Computed values

* Sc2AgGa2 [P4/mbm]: SCAN (remark: doubtful: it includes the strain energy of another functional's geometry) energy of formation -0.63 eV/atom
* LiHgBi [Cmcm]: DFT-HSE06 (remark: doubtful: it includes the strain energy of another functional's geometry) energy of formation -0.20 eV/atom
* BaRu2SnO6 [P4/mmm]: DFT-HSE06 (remark: doubtful: it includes the strain energy of another functional's geometry) energy of formation -1.35 eV/atom
* PtCuAl [Imma]: DFT-r2SCAN energy of formation -0.48 eV/atom
* Al2F3 [C2/m]: AM05 energy of formation -2.35 eV/atom
* LaCuAl4Ge2 [R-3m]: DFT-HSE06 energy of formation -0.42 eV/atom
* HgIn4Sb4Te [R3m]: SOGGA energy of formation -0.05 eV/atom
* BaCa3Pt6Cu2 [R3m]: DFT-PBEsol energy of formation -0.73 eV/atom
* Cd5HgS5Te [P3m1]: revTPSS (remark: doubtful: it includes the strain energy of another functional's geometry) energy of formation -0.43 eV/atom
* HfV2N [P4/nmm]: DFT-HSE06 energy of formation -0.94 eV/atom
* Mo4Al3 [Fmmm]: MACE-MPA-0 (machine-learned potential) energy of formation -0.10 eV/atom
* Hg2Cd2S2TeSe [P4/mmm]: r2SCAN+D3(BJ) energy of formation -0.32 eV/atom
* ScTi2CrO6 [R3]: DFT-PBEsol (remark: doubtful) energy of formation -2.89 eV/atom
* cubic GeTe [Fm-3m]: DFT-PBEsol energy of formation -0.09 eV/atom; vs expt.: GeTe (R3m): formation enthalpy = -33.5 kJ/mol
* CaPtS3 [P63/mmc]: DFT-HSE06 (remark: doubtful: it includes the strain energy of another functional's geometry) energy of formation -0.83 eV/atom
* BaAg2Si [R3m]: DFT-PBEsol energy of formation -0.19 eV/atom